DFT results

Q: What does r2SCAN meta-GGA give for CeO4Th [P4/mmm] (temperature: 600)?
A: The maximum directional lattice thermal conductivity at 600 K from the Boltzmann transport equation with r2SCAN is 5.42 W m⁻¹ K⁻¹, the isotope-pure κph at T = 600 K, averaged over directions (BTE, r2SCAN) is 5.14 W m⁻¹ K⁻¹, the r2SCAN BTE 4ph share of heat-carrying phonon scattering at T = 600 K is 9 % and the phonon mean free path at which the normalized cumulative κL reaches 0.5 (BTE with r2SCAN, T = 600 K) is 4.9 nm.

Q: What does r2SCAN meta-GGA give for Mg3O8V2 [Cmce] (temperature: 600)?
A: The maximum directional lattice thermal conductivity at 600 K from the Boltzmann transport equation with r2SCAN is 5.21 W m⁻¹ K⁻¹, the isotope-pure κph at T = 600 K, averaged over directions (BTE, r2SCAN) is 4.71 W m⁻¹ K⁻¹, the r2SCAN BTE 4ph share of heat-carrying phonon scattering at T = 600 K is 8 % and the phonon mean free path at which the normalized cumulative κL reaches 0.5 (BTE with r2SCAN, T = 600 K) is 17.6 nm.

Q: What does r2SCAN meta-GGA give for AlO4V [P-1] (temperature: 600)?
A: The maximum directional lattice thermal conductivity at 600 K from the Boltzmann transport equation with r2SCAN is 4.49 W m⁻¹ K⁻¹, the isotope-pure κph at T = 600 K, averaged over directions (BTE, r2SCAN) is 4.11 W m⁻¹ K⁻¹, the r2SCAN BTE 4ph share of heat-carrying phonon scattering at T = 600 K is 13 % and the phonon mean free path at which the normalized cumulative κL reaches 0.5 (BTE with r2SCAN, T = 600 K) is 28.3 nm.